Calculated properties

HSE06 predicts that the tetragonal polymorph of Hf0.5Zr0.5O2 (P42/nmc) with 6.25% of its cation sites taken by Ge and 6.25% by Ti (fully relaxed Hf14Zr14Ge2Ti2O64 supercell, one special quasi-random structure) (remark: not checked against measurements; the tetragonal cell is distorted, and is tetragonal only on average) has a calculated VBM–CBM gap (counting any defect levels) of 4.86 eV.

GGA-PBEsol gives wurtzite-type AlN with gadolinium substituted on 4.17% of the cation sites (fully relaxed Al46Gd2N48 supercell, one special quasi-random structure) (remark: the same calculation in HSE06 missed its lab check; 4f levels left out) a calculated VBM–CBM gap (counting any defect levels) of 3.80 eV.

HSE06 gives polar orthorhombic HfO2 whose cation sites are 6.25% Al and 6.25% Sc, with 3.12% of the O sites vacant to compensate (fully relaxed Hf28Al2Sc2O62 supercell, one special quasi-random structure) (remark: not checked against measurements; the polar phase is strongly distorted) a calculated VBM–CBM gap (counting any defect levels) of 5.84 eV.

HSE06 on r²SCAN+rVV10 geometries predicts that the antipolar Pbca phase of ZrO2 with Sc substituted on 6.25% of the cation sites and 1.56% of the O sites vacant for charge compensation (ε_xx = ε_yy = -3% referred to the polar phase's (111) plane, this phase's own lowest-energy orientation, one SQS realization, Zr30Sc2O63) (remark: not checked against measurements) has a calculated VBM–CBM gap (counting any defect levels) of 4.83 eV.

HSE06 on r²SCAN+rVV10 geometries gives layered hexagonal (held flat) Ga0.75Sc0.25N with B on 8.33% of the cation sites (stress-free, one quasi-random Ga32Sc12B4N48 cell) (remark: this method missed its lab check) a calculated VBM–CBM gap (counting any defect levels) of 2.73 eV.

HSE06 on r²SCAN+rVV10 geometries gives the (011)-oriented head-to-tail 90° domain wall in the Pca21 phase of Hf0.5Zr0.5O2 (a twin that exchanges b and c, by the operation (-a,c,b), cations ordered in planes that alternate along a) (remark: not checked against measurements) a calculated VBM–CBM gap (of a single domain, on the supercell's k-mesh) of 5.72 eV, a calculated VBM–CBM gap (with the walls, on the supercell's k-mesh) of 5.30 eV, a valence-band offset relative to a single domain of 0.11 eV, a conduction band minimum relative to that of a single domain of -0.32 eV and a size of the potential step across the wall of 0.38 eV.

HSE06 on r²SCAN+rVV10 geometries gives Ga-doped, O-deficient anatase TiO2 (2 Ga_Ti + 1 V_O in 16 f.u.) (most stable of the configurations tested, unstressed P2/m structure) (remark: not checked against measurements; its symmetry isn't settled) a calculated VBM–CBM gap of 3.92 eV.

HSE06 on r²SCAN+rVV10 geometries predicts that B1-phase GaN with In occupying 8.33% of cation sites (fully relaxed Ga44In4N48 supercell, one special quasi-random structure) (remark: this method missed its lab check) has a calculated VBM–CBM gap (counting any defect levels) of 1.86 eV.